Calculated properties

- O at the symmetric [1-210] tilt grain boundary with (10-11) boundary plane in hcp Ti, 0.78 nm² per solute atom: DFT-r2SCAN (remark: not checked against measurements; the host has moments that may be an artifact) free-surface segregation energy from an interstitial site in bulk Ti (negative if bound) (solute left where the cleavage finds it) -0.14 eV